Calculated properties

Calculations on the reaction Ni(dmap)2* → Ni(dmap)* + dmap* on Al/Ni-terminated NiAl(110) precovered with 4.9 C2H5 per nm² (1.64 nm² cell, dmap: 1-dimethylamino-2-propoxide) with rev-vdW-DF2 (remark: this method missed its lab check on clean surfaces' barriers; the layer rearranges into a higher form than its reference, and a lower one may exist; any barrier to entering the layer is left out; the saddle is mainly another motion than the bond's breaking; DFT didn't follow the whole path) yield a transition-state energy referenced to the vapour-phase reactant of 0.28 eV.
With DD-PBE0 on HSE06 geometries, we obtain for Hf on Al's site next to Si on Al's site in α-Al2O3 (R-3c) (charge +1, spin 1/2, about C3 symmetry, nucleus: O with 2 Al at 1.80 to 1.81 Å and 1 Hf at 2.04 Å, 2.39 Å from the atom with the most spin, mean of 3 alike) (remark: this charge is never the stable one) a ¹⁷O isotropic hyperfine coupling constant of -66.7 MHz, an axial component of the ¹⁷O hyperfine tensor, (A∥ − A_iso)/2 of -17.1 MHz, a ¹⁷O nuclear quadrupole coupling e²Qq/h of -2.67 MHz and an atomic spin population (Voronoi partitioning) of 0.111 electrons.
With r²SCAN, we obtain for an O atom (bonded to 1 In and 2 Zn; 2.53 Å from the defect) at an O vacancy with two H 4.1 and 4.2 Å away (charge 0; as two H on metals; the missing O was bonded to 4 In; the metals nearest to the vacant site are In at 2.3 Å, In at 2.6 Å, In at 2.6 Å, In at 2.8 Å and Zn at 3.0 Å) in amorphous In-Zn mixed oxide with a molar In-to-Zn ratio of 1:2 (remark: such values missed their lab check; a learned potential made the glass) an electric quadrupole coupling constant C_Q of the O-17 nucleus of 4.17 MHz and a quadrupolar asymmetry parameter ηQ of 0.47.
Calculations on the gas-phase reaction [RhCl(PF3)2]2 → 2 RhCl(PF3)2 with a collision-limit estimate on ωB97M-V//PBE0-D3(BJ) (remark: not checked against measurements) yield a log10 of an upper bound on the high-pressure rate constant in s⁻¹ at 200 °C of -6.9, a log10 of an upper bound on the high-pressure rate constant in s⁻¹ at 300 °C of -2.0 and a log10 of an upper bound on the high-pressure rate constant in s⁻¹ at 400 °C of 1.4.
Calculations on a RuAl(110)/Pca2_1-Hf0.5Zr0.5O2(001)/RuAl(110) heterostructure under short-circuit boundary conditions (8 cation planes thick, ordered alloy, CsCl-type RuAl strained to fit the film, abrupt single-domain model, polarization counted from cubic fluorite, with 1/2 O removed for each outermost cation at its top interface, at the top electrode) with PBEsol on r²SCAN+rVV10 geometries (remark: the same calculation in r2SCAN+rVV10 missed its lab check; includes any change in the interface's bonding) yield a ΔΦB for electrons (P away from electrode − P toward electrode) of -0.21 eV.
With transition-state theory on r²SCAN+rVV10, we obtain for the reaction Si-O + HBr → Si-Br + H-O of one molecule with one Si-O bond in amorphous phase of HfSiO4 (one site selected for a low-lying transition state and product, d(Si–O) = 1.6 Å, ∠Si–O–Si = 130°, attacked Si with 4 O neighbors, leaving O with 2 Si) (remark: not checked against measurements; a learned potential made the glass; other bonds change too; the highest of 2 saddles; includes the molecule's move from another atom, where it may react more easily; the attacked bond doesn't fully break; a higher saddle may lie on the way; no tunnelling or back reaction) a log10(A/s⁻¹) at 25 °C (ZPE term included in A) of 13.1, a log10(A/s⁻¹) at 400 °C (ZPE term included in A) of 12.9 and a log10(A/s⁻¹) at 900 °C (ZPE term included in A) of 12.8.
Calculations on Si replacing Al neighboring O replacing N in AlN (charge -1, spin 1/2, about Cs symmetry, nucleus: Al with 1 O at 1.82 Å and 3 N at 1.90 to 1.98 Å, 2.87 Å from the atom with the most spin, mean of 2 alike) with HSE (remark: the isotropic part lacks core polarization) yield a ²⁷Al isotropic hyperfine coupling constant of 77.2 MHz and a b(²⁷Al) = (A∥ − A_iso)/2 of 10.6 MHz.
Calculations on vanadium (V, which isn't a vacancy) on Mg's site in MgO (Fm-3m) (charge +1, spin 1, about D4h symmetry, nucleus: Mg with 6 O at 2.08 to 2.13 Å, 3.0 Å from the atom with the most spin, mean of 8 alike) with HSE yield a ²⁵Mg quadrupolar coupling constant CQ of 0.88 MHz and an atomic spin population (Voronoi partitioning) of 0.001 electrons.
With HSE, we obtain for Y replacing Hf neighboring Mg replacing Hf in ordered Hf0.5Zr0.5O2 (Pc, No. 7) (polar orthorhombic phase, Hf and Zr in alternate (001) planes, charge 0, spin 1/2, about C1 symmetry, nucleus: O with 2 Hf at 2.09 to 2.13 Å, 1 O at 2.17 Å and 1 Zr at 2.21 Å, 2.17 Å from the atom with the most spin) (remark: a lower, rearranged state exists) a ¹⁷O isotropic hyperfine coupling constant of -60.9 MHz, an axial component of the ¹⁷O hyperfine tensor, (A∥ − A_iso)/2 of -58.8 MHz, a ¹⁷O nuclear quadrupole coupling e²Qq/h of -5.02 MHz, an electric field gradient asymmetry parameter of 0.14, an atomic spin population (Voronoi partitioning) of 0.357 electrons and a PAW-sphere s spin population of the atom of 0.010 electrons.
With r²SCAN+rVV10//rev-vdW-DF2, we obtain for Al(acac)I2 adsorbed on Al/Cu-terminated θ-CuAl2(101) (acac: acetylacetonate) (remark: the same calculation in rev-vdW-DF2 missed its lab check on binding energies; some starts fell apart, so it may be short-lived) a harmonic Gibbs free energy of adsorption at 10 Pa and 200 °C of 0.30 eV, a harmonic Gibbs free energy of adsorption at 10 Pa and 300 °C of 0.62 eV and a harmonic Gibbs free energy of adsorption at 10 Pa and 400 °C of 0.95 eV.
With r²SCAN with semicore states, we obtain for an O atom (bonded to 4 In at 2.07 to 2.36 Å) (the higher in coupling of 2 such) in amorphous In-Zn mixed oxide with a molar In-to-Zn ratio of 5:1 (pristine, quenched model 3) (remark: such values missed their lab check; a learned potential made the glass; the sign means little, as η is near 1) an electric quadrupole coupling constant C_Q of the O-17 nucleus of 2.27 MHz.
Calculations on the band of the Hf-O stretch of OH bonded to Hf (one mode per cell) at the reacting site before the step Hf-O-H* + Zr(NMe2)4 → Hf-O-Zr(NMe2)3* + HNMe2 (earlier: HfCl4 binds at O-H and loses Cl as HCl, then H2O replaces the grafted group's Cl with OH, releasing HCl (three times)) on hydroxylated α-cristobalite SiO2(101) (single silanols, 4.9 OH/nm²) (supercell cross-section 1.6 nm²) with GGA-PBEsol (remark: not checked against measurements; less sure, as it couples to atoms that were held) yield a surface-normal component of the infrared intensity per cell of 71 km/mol.